Calculated properties

| compound | symmetry | case | theory | average DOS within approximately ±0.4 eV of the Fermi level [states/eV per atom] | energy difference ΔE with respect to the ferromagnetically initialised state [meV per Mn atom] |
|---|---|---|---|---|---|
| orthorhombic Mn2Pd4SiGe | Amm2, No. 38 | spin-restricted | PBEsol | 1.151 | 807.3 |